DFT results

Crystal & System & Method & q_Sr from Bader analysis before modification, averaged over surface Sr that will bond to 1 added Cl [e] & avg. Bader partial charge, surface Sr carrying 1 added Cl, after modification [e] & Mean Sr–O back-bond length before modification, for back bonds that stay intact, surface Sr bonded to 1 of the added Cl [Å] & Average length of the unbroken Sr–O back bonds after surface modification, for surface Sr atoms with 1 added Cl attached [Å] \\
\hline
hydroxylated, reconstructed tetragonal SrTiO3(001) with a SrO termination, twofold Sr-bridging OH and lattice OH, following replacement of 0.8 OH per nm² by Cl & A = 1.21 nm² per surface cell & r²SCAN+rVV10 & 1.63 & 1.62 & 2.613 & 2.597 \\